First-principles data

Formula & Space group & Functional & Electron effective mass [electron masses] \\
\hline
ScInGaN3 & No. 156 & SCAN & 0.40 \\